| Compound | Symmetry | System | Functional | Remark | Isotropic ³⁵Cl hyperfine coupling a [MHz] | Axial ³⁵Cl hyperfine coupling b (A∥ = a + 2b) [MHz] |
|---|---|---|---|---|---|---|
| 4H-carborundum | - | Cl-C pair (Cl(C)–C(Si)), 4H polytype, charge +2, spin 1/2, on the hexagonal site of Si and the quasi-cubic site of C, about Cs symmetry, nucleus: Cl with 3 Si at 2.22 to 2.27 Å and 1 C at 2.53 Å, part of the defect, 2.53 Å from the atom with the most spin | hybrid DFT (HSE06) | the isotropic part lacks core polarization; in a test radical the isotropic part was over 25% off the all-electron value | 57.5 | 1.42 |
| alpha-aluminum(III) oxide | R-3c | Ge-Cl pair (Ge(Al)–Cl(O)), charge -1, spin 1/2, about C1 symmetry, nucleus: Cl with 3 Al at 2.12 to 2.22 Å and 1 Ge at 2.65 Å, part of the defect, 2.65 Å from the atom with the most spin | hybrid DFT (HSE06) | the isotropic part lacks core polarization; in a test radical the isotropic part was over 25% off the all-electron value | 36.2 | 4.37 |